First-principles data

O1-nickel dioxide; RPA@r2SCAN; formation enthalpy: -0.7 eV atom⁻¹
Pb2Sn2HgTe5 (Cm); DFT (r2SCAN); formation enthalpy: -0.3 eV atom⁻¹
Cd2MgS2Se (Imm2); PET-MAD-S 1.6 (machine-learned potential); formation enthalpy: -1.1 eV atom⁻¹
La4Cu2O (I4/mmm); MACE-MPA-0 (machine-learned potential); formation enthalpy: -0.9 eV atom⁻¹
Li2HgSnSeTe3 (Cm); MACE-MPA-0 (machine-learned potential); formation enthalpy: -0.6 eV atom⁻¹
ZrHfGe2Sb2 (P4mm); DFT (PBEsol); formation enthalpy: -0.6 eV atom⁻¹
HfTiPb2O6 (P4mm); DFT (PBEsol); formation enthalpy: -2.5 eV atom⁻¹
Ga2In3Sc3N8 (P2/m); PET-OMat-S (machine-learned potential); formation enthalpy: -0.6 eV atom⁻¹
BiYNa2Te4 (P2/m); WC; formation enthalpy: -1.0 eV atom⁻¹
Ni2ZrB2 (I4/mmm); DFT (PBEsol); formation enthalpy: -0.7 eV atom⁻¹
Zn2Ag4La (I4/mmm); r2SCAN+D3(BJ)-ATM+SOC; formation enthalpy: -0.2 eV atom⁻¹
ZnRuHf2 (Fm-3m); r2SCAN+D3(BJ)+SOC; formation enthalpy: -0.4 eV atom⁻¹
TaZrSi (Imma); DFT (LDA); formation enthalpy: -0.5 eV atom⁻¹
Sc2LaNC2 (P-3m1); DFT (PBEsol); formation enthalpy: -0.4 eV atom⁻¹
CaPtZnAl2 (I4mm); hybrid DFT (HSE06); formation enthalpy: -0.7 eV atom⁻¹
Sn2InNi3 (R32); DFT (r2SCAN); formation enthalpy: -0.2 eV atom⁻¹
Hg3CdSSeTe2 (Cm); rev-vdW-DF2 (remark: doubtful: it includes the strain energy of another functional's geometry); formation enthalpy: -0.2 eV atom⁻¹
Al4GaPSb4 (R3m); MACE-MPA-0 (machine-learned potential); formation enthalpy: -0.2 eV atom⁻¹
Bi2In2NiAg (F222); LAK (remark: doubtful: it includes the strain energy of another functional's geometry); formation enthalpy: 0.2 eV atom⁻¹
Hg3K6O (C2/m); DFT (LDA) (remark: doubtful: it includes the strain energy of another functional's geometry); formation enthalpy: -0.5 eV atom⁻¹
AuSc2Ga (Fm-3m); r2SCAN+SOC; formation enthalpy: -0.8 eV atom⁻¹
Sr2N2Cl (C2/c); DFT (LDA) (remark: doubtful: it includes the strain energy of another functional's geometry); formation enthalpy: -1.5 eV atom⁻¹
tantalum trialuminide (P63/mmc); DFT (PBEsol); formation enthalpy: -0.1 eV atom⁻¹ [measured: TaAl3 (I4/mmm): formation enthalpy -95.3 kJ/mol (298 K, Knudsen effusion mass spectrometry)]
In2CuPdAu2 (C2); r2SCAN-L (remark: doubtful: it includes the strain energy of another functional's geometry); formation enthalpy: -0.2 eV atom⁻¹
ZnRuLaB2 (I-4m2); mBEEF; formation enthalpy: -0.1 eV atom⁻¹
GaInZnSeS2Te (P1); DFT (PBEsol); formation enthalpy: -0.6 eV atom⁻¹
Pt4GeSi (P4mm); hybrid DFT (HSE06); formation enthalpy: -0.6 eV atom⁻¹
MnNb3Ta2 (R-3m); MACE-MPA-0 (machine-learned potential); formation enthalpy: 0.1 eV atom⁻¹
Sc3InO6 (P-3m1); DFT (r2SCAN); formation enthalpy: -3.3 eV atom⁻¹
CaMg3Se4 (Pm-3m); DFT (r2SCAN); formation enthalpy: -1.6 eV atom⁻¹
Al4InN2As3 (I-4m2); PET-OMAD-S (machine-learned potential); formation enthalpy: -0.4 eV atom⁻¹
Sn2AsI (R-3m); r2SCAN+rVV10+SOC; formation enthalpy: -0.3 eV atom⁻¹